PtSbSe [P213] by r²SCAN -> V/N 21.8 Å^3/atom
Sr8Ti7O20(O2)2 [Cmce] by r2SCAN+U -> V/N 12.0 Å^3/atom